Calculated properties

Q: What does r2SCAN give for substitutional N on the S site in ordered ZnSe<sub>0.25</sub>S<sub>0.75</sub> (P-43m) (atomically ordered alloy)?
A: The d<sub>NN</sub>(N–Zn) at q = 0 is 1.98 angstrom and the displacement of N from the lattice site in charge state 0 is 0.01 angstrom.